Calculated properties

We ran HSE06 on ThCr2Si2-type BaRu₂As₂ (structure optimized with r2SCAN) and found that its Fermi velocity averaged over the Fermi surface is 5.73 ×10⁵ m/s. We ran GGA-PBEsol on tetragonal calcium copper phosphide CaCu₂P₂ [I4/mmm, No. 139] (structure optimized with r2SCAN) and found that its Fermi velocity averaged over the Fermi surface is 5.05 ×10⁵ m/s.